amorphous HfO₂ with 6.7×10¹⁴ OH/cm², reaction O-H* + Ru(EtCp)2 → O-Ru(EtCp)* + EtCpH (Ru(EtCp)2 = bis(ethylcyclopentadienyl)ruthenium) at a full inhibitor layer of butylphosphonic acid (bound by BuPO3H2 + OH* → PC4H10O3* + H2O; 3.3 per nm²), 1.19 nm² supercell, gas pressure 10 Pa / transition-state theory on HSE06-D3(BJ)//r2SCAN+rVV10 (remark: not checked against measurements; one patch of a glass that a learned potential made; with estimated vibrations) / common logarithm of the net per-site reaction rate in s⁻¹ at 150 °C, competition from other reactions ignored: -40.4 / common logarithm of the net per-site reaction rate in s⁻¹ at 250 °C, competition from other reactions ignored: -33.0 / common logarithm of the net per-site reaction rate in s⁻¹ at 350 °C, competition from other reactions ignored: -27.9
amorphous SiO₂ with 4.1×10¹⁴ OH/cm², reaction O-H* + Hf(OtBu)4 → O-Hf(OtBu)3* + tBuOH (Hf(OtBu)4 = tetrakis(tert-butoxo)hafnium) at a full inhibitor layer of (dimethylamino)trimethylsilane (bound by SiMe3(NMe2) + H* → SiC3H9* + C2H7N; 2.8 per nm²), less one molecule per cell,, 1.45 nm² supercell, gas pressure 10 Pa / transition-state theory on rev-vdW-DF2//r2SCAN+rVV10 (remark: not checked against measurements; one patch of a glass that a learned potential made; the slab has a lower form; with estimated vibrations) / common logarithm of the net per-site reaction rate in s⁻¹ at 150 °C, competition from other reactions ignored: -6.3 / common logarithm of the net per-site reaction rate in s⁻¹ at 250 °C, competition from other reactions ignored: -6.3 / common logarithm of the net per-site reaction rate in s⁻¹ at 350 °C, competition from other reactions ignored: -6.3
TiN(100) (clean surface), reaction Hf(MeCp)2Me(OMe) → Hf(MeCp)2(OMe)* + Me* (Hf(MeCp)2Me(OMe) = methoxo(methyl)bis(methylcyclopentadienyl)hafnium), 1.16 nm² supercell, gas pressure 10 Pa / transition-state theory on rev-vdW-DF2//r2SCAN+rVV10 (remark: this method missed its lab check on sticking probabilities; a higher saddle may lie on the way; crowded by its periodic images; the product can fall back, so it assumes a further step that takes 1 s) / common logarithm of the net per-site reaction rate in s⁻¹ at 150 °C, competition from other reactions ignored: -2.9 / common logarithm of the net per-site reaction rate in s⁻¹ at 250 °C, competition from other reactions ignored: -5.6 / common logarithm of the net per-site reaction rate in s⁻¹ at 350 °C, competition from other reactions ignored: -7.4 / common logarithm of the net per-site reaction rate in s⁻¹ at 450 °C, competition from other reactions ignored: -8.7
clean Ru(0001) surface, reaction Ru(chd)(CO)3 → Ru(chd)(CO)2* + CO* (Ru(chd)(CO)3 = tricarbonyl(1,3-cyclohexadiene)ruthenium) at a full inhibitor layer of acetic acid (bound by AcOH → C2H3O2* + ½ H2; 7.6 per nm²), less one molecule per cell,, 1.57 nm² supercell, gas pressure 10 Pa / transition-state theory on optB88-vdW//r2SCAN+rVV10 (remark: not checked against measurements; from a constrained structure, not a true saddle; the final products' energy is unknown; the inhibitors move aside, over an unknown barrier; with estimated vibrations) / common logarithm of the net per-site reaction rate in s⁻¹ at 150 °C, competition from other reactions ignored: -34.8 / common logarithm of the net per-site reaction rate in s⁻¹ at 250 °C, competition from other reactions ignored: -28.9 / common logarithm of the net per-site reaction rate in s⁻¹ at 350 °C, competition from other reactions ignored: -24.8
a-Si₃N₄ surface bearing 4.3 NH₂ groups and 4.3 NH groups per nm², reaction N-H* + SiH(NMe2)3 → N-Si(NMe2)3* + H2 (SiH(NMe2)3 = tris(dimethylamino)silane), 1.16 nm² supercell, gas pressure 10 Pa / transition-state theory on ωB97M-V//r2SCAN+rVV10 (remark: r2SCAN+rVV10 missed its lab check on sticking probabilities; its edge-sharing tetrahedra may be unusually reactive; one patch of a glass that a learned potential made; the adsorbed and transition states count from slightly different forms of the surface; the slab has a lower form; with estimated vibrations) / common logarithm of the net per-site reaction rate in s⁻¹ at 150 °C, competition from other reactions ignored: -14.9 / common logarithm of the net per-site reaction rate in s⁻¹ at 250 °C, competition from other reactions ignored: -12.5 / common logarithm of the net per-site reaction rate in s⁻¹ at 350 °C, competition from other reactions ignored: -10.9 / common logarithm of the net per-site reaction rate in s⁻¹ at 450 °C, competition from other reactions ignored: -9.8
clean W(110) surface, reaction [C4H10O3P]H* + Hf(OtBu)4 → [C4H10O3P]Hf(OtBu)3* + tBuOH (Hf(OtBu)4 = tetrakis(tert-butoxo)hafnium) at a full inhibitor layer of butylphosphonic acid (bound by BuPO3H2 → PC4H10O3* + ½ H2; 5.4 per nm²), less one molecule per cell,, 1.48 nm² supercell, gas pressure 10 Pa / transition-state theory on rev-vdW-DF2//r2SCAN+rVV10 (remark: not checked against measurements; a higher saddle may lie on the way; a product has no bond to the surface, and might desorb; an inhibitor lifts off the surface, over an unknown barrier; an unconfirmed saddle; the reference layer relaxed to a lower form; with estimated vibrations) / common logarithm of the net per-site reaction rate in s⁻¹ at 150 °C, competition from other reactions ignored: -11.1 / common logarithm of the net per-site reaction rate in s⁻¹ at 250 °C, competition from other reactions ignored: -10.4 / common logarithm of the net per-site reaction rate in s⁻¹ at 350 °C, competition from other reactions ignored: -9.9
bare Mo(110), reaction C4H7O* + H2O → butanal + OH* at a full inhibitor layer of butanal (bound by butanal → C4H7O* + ½ H2; 5.9 per nm²), 1.54 nm² cell, gas at 10 Pa / transition-state theory on r2SCAN+rVV10 (remark: this method missed its lab check on layers' densities and losses; a higher saddle may lie on the way; the loss may only thin the layer; the reference surface relaxed to a lower form) / common logarithm of the net per-site reaction rate in s⁻¹ at 150 °C, competition from other reactions ignored: -3.7 / common logarithm of the net per-site reaction rate in s⁻¹ at 250 °C, competition from other reactions ignored: -2.9 / common logarithm of the net per-site reaction rate in s⁻¹ at 350 °C, competition from other reactions ignored: -2.3 / common logarithm of the net per-site reaction rate in s⁻¹ at 450 °C, competition from other reactions ignored: -1.9
amorphous Al₂O₃ with 7.2×10¹⁴ OH/cm², reaction [C5H9O2]* + MoO2Cl2 → Cl* + [C5H9O2]MoO2Cl at a full inhibitor layer of pivalic acid (bound by tBuCOOH + OH* → C5H9O2* + H2O; 3.6 per nm²), less one molecule per cell,, 1.11 nm² supercell, gas pressure 10 Pa / transition-state theory on rev-vdW-DF2//r2SCAN+rVV10 (remark: not checked against measurements; from a constrained structure, not a true saddle; one patch of a glass that a learned potential made; the products lie above the transition state; the slab has a lower form; with estimated vibrations) / common logarithm of the net per-site reaction rate in s⁻¹ at 250 °C, competition from other reactions ignored: -12.2 / common logarithm of the net per-site reaction rate in s⁻¹ at 400 °C, competition from other reactions ignored: -9.5 / common logarithm of the net per-site reaction rate in s⁻¹ at 550 °C, competition from other reactions ignored: -7.8